Calculated properties

o-Hf0.5Zr0.5O2(100) on a-SiO2, O vacancy with added N (charge -1; 0.8 Å into the orthorhombic Hf0.5Zr0.5O2 from the interface; nearest its centre are N at 0.0 Å, Zr at 2.0 Å and Hf at 2.0 Å) in a stack | PBEsol on HSE06 geometries (remark: atoms' shifts narrowly missed their lab check; one small model of the interface; the alloy is an ordered stand-in) | defect-induced initial-state Zr 3d CLS of a single atom at 2.0 Å from the centre of the defect -0.72 eV | defect-induced initial-state Hf 4f CLS of a single atom at 2.0 Å from the centre of the defect -0.71 eV | defect-induced initial-state Hf 4f CLS of a single atom at 2.6 Å from the centre of the defect -0.19 eV | defect-induced O 1s BE shift without final-state effects (one atom 2.7 Å from the defect center, 3rd highest signed value of the 3 site types there) -0.40 eV | defect-induced ΔEB(O 1s) (initial state, one atom 2.7 Å from the defect center, 2nd highest of 3 distinct values there) -0.28 eV | defect-induced initial-state O 1s binding-energy shift for one atom 2.7 Å from the defect center (highest value among 3 site types at that distance) -0.21 eV